crystal & symmetry & case & theory & remark & result \\
\hline
NiGa & Pm-3m & cleavage on the (111) plane, cut between atomic planes 0.83 Å apart, with Ga outermost on one side and Ni on the other & r2SCAN+rVV10 on r2SCAN geometries & not checked against measurements & relaxed work of separation W$_{sep}$ in the 1×1 surface cell (both surfaces combined) 3.77 J m⁻²; rigid W$_{sep}$ (both faces together, unrelaxed) 4.27 J m⁻²; peak cohesive stress in unrelaxed cleavage, approximated by the stress at r2SCAN's peak-stress opening 22.7 GPa \\
hafnium oxide & P4$_2$/nmc & brittle cleavage parallel to the (100) crystallographic plane, tetragonal phase, cleaved across a 1.79 Å interplanar gap, both faces terminated by mixed Hf and O layers & PBEsol on rescaled r2SCAN geometries & not checked against measurements; may depend on the slab's thickness & relaxed work of separation W$_{sep}$ in the 1×1 surface cell (both surfaces combined) 2.78 J m⁻² \\
Rh & Fm-3m & cleavage through a sheet of Ta on Rh sites in the (111) plane, 4.0 Ta per nm² or 1 per 4 primitive cells of the plane, neutral cell, cut between atomic planes 2.19 Å apart & r²SCAN & not checked against measurements; r2SCAN probably overstates the clean faces' magnetism & relaxed cleavage energy (sum over both faces) 4.85 J m⁻² \\
silicon & Fd$\bar{3}$m & brittle cleavage parallel to the (310) crystallographic plane, one atomic layer split between the two cleavage faces & PBEsol on rescaled r2SCAN geometries & not checked against measurements; may be of another magnetic state & relaxed work of separation W$_{sep}$ in the 1×1 surface cell (both surfaces combined) 3.06 J m⁻² \\
Pt$_3$Ti & Pm$\bar{3}$m & brittle cleavage parallel to the (100) crystallographic plane, L1₂ structure, cleaved between planes 1.96 Å apart, mixed Pt–Ti termination on one face and pure Pt on the other & RPBE on rescaled r2SCAN geometries & not checked against measurements & relaxed work of separation W$_{sep}$ in the 1×1 surface cell (both surfaces combined) 3.80 J m⁻²; rigid W$_{sep}$ (both faces together, unrelaxed) 4.03 J m⁻²; peak cohesive stress in unrelaxed cleavage, approximated by the stress at r2SCAN's peak-stress opening 29.8 GPa \\
BeTe & F-43m & cleavage on the (111) plane, cut between atomic planes 2.45 Å apart, with Be outermost on one side and Te on the other & PBEsol on rescaled r2SCAN geometries & not checked against measurements; may depend on the slab's thickness & relaxed work of separation W$_{sep}$ in the 1×1 surface cell (both surfaces combined) 2.38 J m⁻²; rigid W$_{sep}$ (both faces together, unrelaxed) 2.57 J m⁻² \\
zirconium disilicide & Cmcm & brittle cleavage parallel to the (010) crystallographic plane, C49 structure, axes c < a < b, a cut that shares one atomic plane's atoms between the two sides, with Si outermost on both sides & r2SCAN+rVV10 on r2SCAN geometries & not checked against measurements & relaxed work of separation W$_{sep}$ in the 1×1 surface cell (both surfaces combined) 3.99 J m⁻² \\
Cu & Fm-3m & cleavage through a sheet of As on Cu sites in the (100) plane, 3.92 As per nm² or 1 per 4 primitive cells of the plane, neutral cell, cut between atomic planes 1.79 Å apart & PBEsol on rescaled r2SCAN geometries & not checked against measurements & relaxed cleavage energy (sum over both faces) 2.95 J m⁻² \\
ruthenium dioxide & P4$_2$/mnm & brittle cleavage parallel to the (101) crystallographic plane, rutile phase, oxygen termination on both faces, cut through a 0.99 Å interlayer gap & PBEsol on rescaled r2SCAN geometries & not checked against measurements & relaxed work of separation W$_{sep}$ in the 1×1 surface cell (both surfaces combined) 3.02 J m⁻² \\
strontium titanate & Pm$\bar{3}$m & brittle cleavage parallel to the (111) crystallographic plane, ideal cubic perovskite, cut sharing one atomic plane between the two sides, terminations O and SrO & r²SCAN & not checked against measurements; in r2SCAN the structure is unstable, or nearly so, even before it's strained; may depend on the slab's thickness & relaxed work of separation W$_{sep}$ in the 1×1 surface cell (both surfaces combined) 3.35 J m⁻² \\
zirconia & P4$_2$/nmc & brittle cleavage parallel to the (101) crystallographic plane, tetragonal structure, reconstructed O-terminated surfaces on both sides in a 3.60 × 12.70 Å cell, cut between planes spaced 1.17 Å & r²SCAN & not checked against measurements & relaxed work of separation W$_{sep}$ for the lowest-energy structure found with r2SCAN (both surfaces combined) 2.48 J m⁻² \\
gallium oxide & C2/m & brittle cleavage parallel to the (101) crystallographic plane, isostructural with β-Ga2O3, b < c < a setting, β = 104°, puckered cut with the two halves intermeshing by 1.27 Å, Ga as the outermost atoms of both & HSE06 on r2SCAN geometries & not checked against measurements; may depend on the slab's thickness; the clean faces are a reconstruction, which may need heat to form & relaxed work of separation W$_{sep}$ in the 1×1 surface cell (both surfaces combined) 2.75 J m⁻² \\
Re & P63/mmc & cleavage on the (10-11) plane, cut between atomic planes 1.75 Å apart & PBEsol on rescaled r2SCAN geometries & not checked against measurements; in r2SCAN the structure is unstable, or nearly so, even before it's strained & relaxed work of separation W$_{sep}$ in the 1×1 surface cell (both surfaces combined) 7.42 J m⁻²; rigid W$_{sep}$ (both faces together, unrelaxed) 7.60 J m⁻²; peak cohesive stress in unrelaxed cleavage, approximated by the stress at r2SCAN's peak-stress opening 50.1 GPa \\
zinc oxide & P6$_3$mc & brittle cleavage parallel to the (0001) crystallographic plane, wurtzite, stepped cut, in-plane cell a = 6.48 Å, b = 6.48 Å, γ = 60° & r²SCAN & not checked against measurements; may depend on the slab's thickness & relaxed work of separation W$_{sep}$ for the lowest-energy structure found with r2SCAN (both surfaces combined) 3.09 J m⁻² \\
hafnium diboride & P6/mmm & brittle cleavage parallel to the (0001) crystallographic plane, AlB$_2$-type, cleaved between atomic layers 1.74 Å apart to give B- and Hf-terminated surfaces & PBEsol on rescaled r2SCAN geometries & not checked against measurements; may be of another magnetic state & relaxed work of separation W$_{sep}$ in the 1×1 surface cell (both surfaces combined) 8.45 J m⁻²; rigid W$_{sep}$ (both faces together, unrelaxed) 8.63 J m⁻²; peak cohesive stress in unrelaxed cleavage, approximated by the stress at r2SCAN's peak-stress opening 52.9 GPa \\
dimolybdenum carbide & Pbcn & brittle cleavage parallel to the (001) crystallographic plane, ζ-Fe$_2$N-type (a < c < b), cleaved within a layer whose atoms are divided between the two surfaces, C termination on both & r2SCAN+rVV10 on r2SCAN geometries & not checked against measurements & relaxed work of separation W$_{sep}$ in the 1×1 surface cell (both surfaces combined) 7.25 J m⁻² \\